DFT-PBEsol gives Au_2 adsorbed on F-covered α-cristobalite SiO2(101) (4.9 F/nm²) (unreacted with the surface) (remark: the same calculation in r2SCAN+rVV10 missed its lab check) an energy of the heaped or upright form less the flat-lying form of -0.13 eV. DFT-PBEsol gives adsorbed Ag cluster of size n = 6 on Si(111) whose top Si atoms each carry one H (unreacted with the surface) (remark: the same calculation in r2SCAN+rVV10 missed its lab check; a larger cell may hold a lower, longer shape; rests on an intact structure that is metastable against reacting with the surface) an energy of the heaped or upright form less the flat-lying form of 0.01 eV. r2SCAN+rVV10 predicts that Al4 cluster adsorbed on the bare TiN(111) surface with Ti termination (unreacted with the surface) (remark: this method missed its lab check; a larger cell may hold a lower, longer shape; the slab's magnetism may be an artefact) has an energy of the heaped or upright form less the flat-lying form of 1.46 eV.